Computed values

Task: estimate the PBEsol+DMFT result for nickel copper oxide (Ni3CuO) in Pm-3m.
Answer: largest lasting magnetic moment of any d shell in the paramagnetic regime 0.243 Bohr magnetons and largest instantaneous d-shell moment m_inst 1.017 Bohr magnetons

Task: estimate the PET-MAD-S 1.6+D3(BJ) (machine-learned potential) result for an ultrathin sheet of SnGeBi4Se8 in Cm (N = 2 layers).
Answer: cleavage energy 0.4 J/m²

Task: estimate the r2SCAN+SOC result for the (110) face of strontium gold germanide (SrAu2Ge2) in P4/nmm (film 6.7 angstroms in thickness).
Answer: workfunction 4.0 eV

Task: estimate the HSE06 result for palladium germanide (Pd2Ge) in I4/mmm.
Answer: density of states within about 0.4 eV of the Fermi energy 0.269 states/eV per atom

Task: estimate the r2SCAN+D3(BJ)-ATM result for Nb3WCN3(11-20) surface in P3m1 (film 7.3 angstroms in thickness).
Answer: density of states within about 0.2 eV of the Fermi energy 0.512 states/eV per atom

Q: What does PBEsol give for a neutral Se vacancy (3-fold site) in Co5Se8 in I-4m2 (26-atom cell, Co-rich)?
A: The formation energy E_f is 1.4 eV.

Task: estimate the PET-MAD-S 1.6 (machine-learned potential) result for the (11-20) surface of Sc2NS in P63/mmc (5.0 Å film).
Answer: surface energy 1.8 J/m²

Task: estimate the r2SCAN+rVV10 result for an ultrathin sheet of β-InSe (N = 2 layers).
Answer: reciprocal of the direction-averaged inverse hole effective mass 2.969 mₑ

Q: What does PBEsol+DMFT give for TiZr8 intermetallic in P6/mmm?
A: The calculated bandgap is 0.0 eV.

Task: estimate the DD-r2SCANH result for Sr2Ag4Te3S in Amm2.
Answer: calculated bandgap 1.5 eV

Q: What does HSE06 give for P at the S position (next to 3 Bi) in scandium bismuth sulfide (ScBiS3) in P2_1/m (substituted fraction x = 1/24)?
A: The ΔE_sub is 2.1 eV.

Task: estimate the r2SCAN result for Ca2VO4 in Pbam.
Answer: reciprocal of the direction-averaged inverse hole effective mass 2.814 mₑ and largest local magnetic moment (spin contribution) 0.853 Bohr magnetons

Q: What does rigid-ion Morse (force field) give for MgSi2O5 in Cmcm (remark: doubtful: it relaxed to a cell whose proportions differ from the given one's by over 8%)?
A: The lowest optical phonon frequency at Γ (imaginary shown as negative) is -43.18 cm-1.

Q: What does PBEsol give for a neutral vacant Ag site (6-fold site) in calcium silver nitride (Ca6Ag16N) in Im-3m (46-atom cell, chemical potentials of the pure elements)?
A: The formation energy E_f is 0.8 eV.

Task: estimate the LDA result for barium silver copper oxide (Ba2AgCuO4) in P4/mmm.
Answer: ΔHf -2.0 eV per atom

Q: What does optB88-vdW give for Ni at the Ge position in iron germanide (Fe3Ge) in Fm-3m (substituted fraction x = 1/8) (remark: doubtful: it includes the strain energy of another functional's geometry)?
A: The ΔE_sub is 0.9 eV.